{"compound": "a-In–Ga–Zn–O with cation ratio In:Ga:Zn = 1:4:1", "system": "O atom (neighbours Ga at 1.91 Å (which has 6 O), Zn at 1.99 Å (5 O), In at 2.10 Å (6 O)), pristine structure from quench run 4", "method": "r2SCAN ΔSCF", "remark": "not checked against measurements; a learned potential made the glass", "O 1s core-level shift (CLS) from the mean O binding energy in the pristine film [eV]": -0.99}
{"compound": "bare, unpassivated (-111) surface of the monoclinic polymorph of ZrO2", "system": "O atom (bonded to Mo) of intact adsorbed MoOCl4, adsorbed at an areal density of 0.75/nm²", "method": "HSE06 ΔSCF on r2SCAN+rVV10 geometries", "remark": "not checked against measurements; partly dissociated, with a bond stretched by over 18%", "O 1s binding energy shift relative to O bonded to Mo in gas-phase MoOCl4 [eV]": -2.44}